According to PBE+D3(BJ), In5GaAl4P10 (Pm) (remark: doubtful: it includes the strain energy of another functional's geometry) has a formation energy from the elements of -0.33 eV atom⁻¹.

When B6P (R-3m) is measured, the formation enthalpy is -129.7 kJ/mol (298 K, from white phosphorus; uncertainty up to 25 kcal/mol; assumed Debye temperature used, vapour equilibrium). At the r2SCAN+D4 level, boron subphosphide (R-3m) shows a formation energy from the elements of -0.33 eV atom⁻¹.

At the r2SCAN level, Au4N3F3 (C2) (remark: doubtful: it includes the strain energy of another functional's geometry) shows a formation energy from the elements of 0.34 eV atom⁻¹.

At the PBE level, a two-dimensional crystal of SnPtSSe3 (C2/m) (1-layer-thick film) (remark: doubtful: it includes the strain energy of another functional's geometry) shows a formation energy from the elements of -0.37 eV atom⁻¹.

At the r2SCAN+rVV10+SOC level, PbSnSe2Te (R3m) (remark: doubtful: it includes the strain energy of another functional's geometry) shows a formation energy from the elements of -0.29 eV atom⁻¹.

At the r2SCAN level, Al2In2P2AsSb (Pm) shows a formation energy from the elements of -0.40 eV atom⁻¹.

According to PBEsol, Fe2Co2Ni3Pt (I4mm) has a formation energy from the elements of -0.04 eV atom⁻¹.

According to r2SCAN, ZrTi4N5 (R-3m) has a formation energy from the elements of -1.91 eV atom⁻¹.

According to SevenNet-l3i5 (machine-learned potential), InGa2Al2As5 (Cm) has a formation energy from the elements of -0.38 eV atom⁻¹.

At the PBEsol level, TiNiSi2 (Pmn21) shows a formation energy from the elements of -0.64 eV atom⁻¹.

At the r2SCAN+rVV10 level, W2MoSi6 (C222) (remark: doubtful: it includes the strain energy of another functional's geometry) shows a formation energy from the elements of -0.33 eV atom⁻¹.

At the PBEsol level, CdHgSTe (R3m) shows a formation energy from the elements of -0.29 eV atom⁻¹.

According to PET-OMAD-S (machine-learned potential), Ga2AlP2Sb (I-4m2) has a formation energy from the elements of -0.31 eV atom⁻¹.

According to MACE-MPA-0 (machine-learned potential), ScGaAl2O6 (R3) has a formation energy from the elements of -2.97 eV atom⁻¹.

According to PBE+D3(BJ), 1T-hafnium diselenide (P-3m1) has a formation energy from the elements of -1.34 eV atom⁻¹.

At the PET-MAD-S 1.6 (machine-learned potential) level, Mg2CdC3N6 (C2/m) shows a formation energy from the elements of -0.56 eV atom⁻¹.